Computed values

We ran GGA-PBEsol on SrPbHf2O6 (space group I-42m) and found that its volume is 14 Å³ per atom.

We ran MACE-MPA-0 (machine-learned potential) on zincblende GeSi (space group F-43m, no. 216) and found that its shear modulus (Hill average) is 42.90 GPa, its Young's modulus (Hill average) is 108.2 GPa and its energy relative to the Imm2 structure is 13.31 meV/atom.